DFT results

Within ωB97X-D3(BJ), gaseous Pt(CO)2(NMe3)⁻ (doublet, in loosely held pieces, anion of: dicarbonyl(trimethylamine)platinum) is found to have a Hirshfeld charge of the platinum atom of -0.22 e and a Pt Hirshfeld spin population of 0.15.